Computed values

- interstitial H in a non-crystalline In-Ga-Zn mixed oxide (In:Ga:Zn = 4:2:3 by moles of metal): HSE06 (relaxed in HSE06) (remark: a learned potential made the glass; not checked against measurements; the RPA puts such levels lower in energy) σ[ε(+1/-1)] over sites (q = -1: hydride only) 0.22 eV
- interstitial H in a non-crystalline In-Ga-Zn mixed oxide (In:Ga:Zn = 3:1:2 by moles of metal): HSE06 (relaxed in HSE06) (remark: a learned potential made the glass; not checked against measurements; the RPA puts such levels lower in energy; some of its traps are shallow in r2SCAN, and may ionise in a larger cell) std. dev. of the charge-state transition level ε(+1/-1) over sites 0.26 eV
- O vacancy capturing one H in amorphous Ga-Zn-O (Ga:Zn = 1:1): HSE06 (relaxed in HSE06) (remark: a learned potential made the glass; not checked against measurements; the RPA puts such levels lower in energy; some of its traps are shallow in r2SCAN, and may ionise in a larger cell) std. dev. of the charge-state transition level ε(+1/-1) over sites 0.27 eV, standard deviation of the (+1/-1) charge transition level over sites, after any downhill hop in each charge state 0.27 eV
- two H sitting in one O vacancy of amorphous In₂O₃: r2SCAN meta-GGA (remark: a learned potential made the glass; not checked against measurements; the RPA puts such levels lower in energy) std. dev. of the charge-state transition level ε(+2/0) over sites 0.25 eV, standard deviation of the (+2/0) charge transition level over sites, after any downhill hop in each charge state 0.21 eV